TiAgCoCu (space group #47) was studied in MACE-MPA-0 (machine-learned potential) (remark: doubtful: it relaxed to a cell whose proportions differ from the given one's by over 8%), where its formation energy equals 0.05 eV/atom.

In3Ga4SbAs6 (space group #160) (+1% biaxial strain in the (0001) plane) was studied in GGA-PBEsol, where its volume equals 26.3 Å³/atom.

Within r²SCAN, LaSn (space group Pm-3m) is found to have a formation energy of -0.73 eV/atom.

Sr4ZnCdSi4O2S12 (space group #81) (+3% uniaxial strain along [100], other dimensions held) was studied in HSE06, where its theoretical smallest direct gap equals 4.338 eV, its hole mass (harmonic mean over directions) equals 3.768 m_e, its energy relative to the unstrained cell equals 5.099 meV/atom and its uniaxial stress, positive in tension equals 2.312 GPa.